Calculated properties

wurtzite aluminum nitride, C$_{N}$, charge +2, spin 1/2, about Cs symmetry, nucleus: Al with 3 N at 1.84 to 1.89 Å and 1 C at 2.30 Å, 2.3 Å from the atom with the most spin, mean of 2 alike; HSE06 (remark: this charge is never the stable one; the ground state is unsure; the isotropic part lacks core polarization); isotropic ²⁷Al hyperfine coupling a: 25.2 MHz; axial ²⁷Al hyperfine coupling b (A∥ = a + 2b): 8.32 MHz
alpha-alumina, Fe$_{Al}$, charge 0, spin 5/2, about C3 symmetry, nucleus: Al with 6 O at 1.85 to 1.97 Å, 2.82 Å from the atom with the most spin, mean of 3 alike; DD-PBE0 on HSE06 geometries (remark: the isotropic part lacks core polarization); isotropic ²⁷Al hyperfine coupling a: 0.42 MHz; axial ²⁷Al hyperfine coupling b (A∥ = a + 2b): 0.85 MHz